DFT results

formula, symmetry, case, method, remark, result, lab value
NbTa2W3, P2/m, -, MACE-MPA-0 (machine-learned potential), without LO-TO splitting, highest phonon wavenumber at q = 0 (without LO–TO splitting) 213 cm⁻¹, -
AlInS2, #62, -, DFT (LDA), -, average electron effective mass 0.23 m₀, -
SnGeN2, I-42d, -, TPSS, -, computed VBM–CBM gap 0.00 eV, -
KRbAs2F8, #5, -, BEEF-vdW, -, atomic volume 19.7 Å³/atom, -
InBa2O3F, #129, under biaxial strain of -1% in the (001) plane, DFT (r2SCAN), -, εzz (z normal to the (001) plane) 0.985 %, -
SrAg2Zn, R-3m, -, rev-vdW-DF2, -, density of states within about 0.2 eV of the Fermi energy 0.422 states/eV per atom; average Fermi velocity 8.068 10⁵ m/s, -
In3Nb, #139, -, DFT (r2SCAN), without LO-TO splitting, highest phonon wavenumber at q = 0 (without LO–TO splitting) 179 cm⁻¹, -
KNbO3, R-3, -, DD-r2SCANH, -, computed VBM–CBM gap 6.85 eV, -
NbIO4F2, P1, -, SevenNet-0+D3(BJ) (machine-learned potential), -, Debye temperature (elastic) 276.4 K, -
AlAuIrZr, #216, -, DFT (r2SCAN), -, density of states within about 0.2 eV of the Fermi energy 0.551 states/eV per atom; average Fermi velocity 5.010 10⁵ m/s, -
GaAl3PN3, Pm, -, DFT (LDA), -, atomic volume 12.4 Å³/atom, -
Ni2AuCa2, #71, -, r2SCAN+rVV10, -, density of states within about 0.2 eV of the Fermi energy 0.470 states/eV per atom, -
Ca3N2, #164, under biaxial strain of +1.2% in the (10-10) plane, hybrid DFT (HSE06), -, computed VBM–CBM gap 2.62 eV, "unstrained Ca3N2 (α, anti-bixbyite, Ia-3): band gap = 1.55 eV"
AlGaPSb, #26, -, hybrid DFT (HSE06), without LO-TO splitting, highest phonon wavenumber at q = 0 (without LO–TO splitting) 435 cm⁻¹, -
Ga2O3, Pbcn, -0.5% biaxial strain in the (010) plane, hybrid DFT (HSE06), without LO-TO splitting, highest phonon wavenumber at q = 0 (without LO–TO splitting) 750 cm⁻¹, "unstrained Ga2O3 (β, C2/m): highest zone-centre phonon = 766.7 cm⁻¹ (298 K, Ag(10), highest Raman-active mode)"
ZnCu6Pt, #123, -, DFT (r2SCAN), -, atomic volume 12.2 Å³/atom, -